Calculated properties

formula  case  functional  remark  initial-state contribution to the O 1s binding energy shift from the average over O atoms in the defect-free film [eV]  O 1s BE shift (initial state only, same atom, defective minus pristine) [eV]
amorphous phase of InGaZnO4 (3 K/ps quench)  O atom (bonded to 2 Ga and 2 Zn; 3.10 Å from the defect) at an O vacancy holding two H (charge +2; as one H on metal and a hydroxyl; the missing O was bonded to 1 In, 1 Ga and 1 Zn; nearest metals In at 2.0 Å, Ga at 2.0 Å, Zn at 2.5 Å, Zn at 2.9 Å and Ga at 2.9 Å)  r²SCAN  not checked against measurements; a learned potential made the glass; without the cell's charged background, about 0.2 eV higher per unit of positive charge; with the core hole its sign may differ  0.06  0.02